| formula | space group | system | experiment | theory | remark | net magnetic moment μ [μB per atom] |
|---|---|---|---|---|---|---|
| ε-tetramanganese nitride | - | - | saturation moment per atom = 0.192 μB (0 K) | optB86b-vdW | - | 2.31 |
| Co2Ni3PtCu8 | C2, No. 5 | - | - | GGA-PBEsol | - | 0.30 |
| KLiRhF6(11-20) slab | P312, No. 149 | film 7.8 angstroms in thickness | - | GGA-PBEsol | - | 0.11 |
| Mo2CoNi(1 0 0) slab | I4/mmm, No. 139 | film 5.5 angstroms in thickness | - | DFT-LDA | - | 0.09 |
| IrCo2Pt | R-3m | (11-20) surface, 7.9 Å film | - | SOGGA | - | 1.14 |
| Hf3Sc3Mn2Ru4 | I4/mmm, No. 139 | - | - | vdW-DF2 | - | 0.23 |
| Fe2Ir4Pt3 | C2/m, No. 12 | - | - | GGA-PBEsol | not the ground state | 0.63 |
| Ti4AgZn | - | film with its surfaces parallel to the (110) planes, thickness ≈ 8 Å, Au substituted for the outermost Ag | - | r²SCAN | - | 0.42 |
| V3CrSe8 | R-3m | - | - | HSE03 | doubtful: the cells may be in different spin or electronic states, so their differences needn't come from the stated change | 0.46 |
| CrRu5Al4(1 1 0) slab | P4/mmm, No. 123 | film 8.4 angstroms in thickness | - | GGA-PBEsol | - | 0.12 |
| Mg2VI6 | C2/m, No. 12 | nanosheet, layer count 2 | - | rVV10 | - | 0.33 |
| NiRhF6 | R-3 | - | - | r²SCAN+rVV10 | - | 0.37 |